Calculated properties

## GeSi3C3Sn [P3m1], neutral Si vacancy (site 1 of 3), 32-atom cell, from the pure elements
DFT (PBE) results
remark: doubtful: it includes the strain energy of another functional's geometry
energy of formation: 3.6 eV